| Formula | Space group | Case | Functional | Remark | Result |
|---|---|---|---|---|---|
| KLiYF₅ | P2₁/c | (111̄) surface, terminated by 2 F over K | r2SCAN meta-GGA | - | E − E_VBM of occupied surface states 0.13 eV; scalar surface stress ½ Tr f (positive if tensile) 0.5 N/m |
| tetragonal scheelite BiVO₄ | - | H in an interstitial position (Hᵢ) | HSE06 hybrid DFT | - | (+1/0) thermodynamic transition level above the valence band edge 2.09 eV; (+1/0) thermodynamic transition level below the conduction band edge 1.20 eV |
| AgAuO2 | P21/c | C on O's site | r2SCAN with HSE06 band edges | further charges may be stable | zero-phonon line (ZPL) for hole capture at q = -1 1.40 eV; Franck–Condon relaxation energy on hole trapping by the -1 charge state 0.09 eV; luminescence band maximum for radiative capture of a hole by the defect with charge -1 1.31 eV; emission linewidth at room temperature for hole capture by the -1 charge state 0.16 eV |
| β-Ga₂O₃ | - | Mg–Ga defect pair (Mg_Ga–Gaᵢ) | PBE0 | - | (+2/0) thermodynamic transition level above the valence band edge 4.55 eV |